{"compound": "amorphous MoO3 with 4.1 OH/nm² (model of the native oxide on Mo)", "system": "tetrakis(dimethylamido)hafnium adsorbed on a full inhibitor layer of aniline (bound by aniline + OH* → C6H6N* + H2O; 2.7 per nm²), surface cell area 1.46 nm²", "method": "r²SCAN+rVV10", "remark": "not checked against measurements; one patch of a glass that a learned potential made", "adsorption energy of the intact molecule, negative when bound [eV]": -1.92}